## InSbS3 [Pnma]
r2SCAN+rVV10 results
mean atomic volume: 24 Å³/atom

## Mn4Sr7O15 [I4/mmm]
r2SCAN+U results
largest atomic magnetic moment: 2.53 μB
min(E_non-FM) − EFM: -64 meV per magnetic atom

## K2InGaSn4 [P21], (100) surface
r2SCAN+rVV10 results
surface energy σ: 0.6 J m⁻²

## Y3SmO6 [Ia-3], window: 120 400
DFT-r2SCAN results
position of the strongest Raman peak between 120 and 400 cm⁻¹: 378 cm⁻¹
Raman scattering efficiency of the strongest peak in the 120–400 cm⁻¹ range: 115.4 10⁻⁹ per cm and steradian
combined scattering efficiency of all Raman peaks from 120 to 400 cm⁻¹ (longitudinal optical phonons omitted): 196.1 10⁻⁹ per cm and steradian
peak area of the strongest Raman mode in the 120–400 cm⁻¹ region normalized to the area of the entire spectrum: 51 %
maximum zone-center phonon frequency without the nonanalytic correction: 588 cm⁻¹